Simulation summary

According to HSE06, the (11-20) surface of RbNaHg2Br6 (R-3) (7.1 Å film) (remark: doubtful: the cells may differ in a second way, such as a distortion that only some of them made, so their differences needn't come from the stated change) has an ionization energy of 7.4 eV.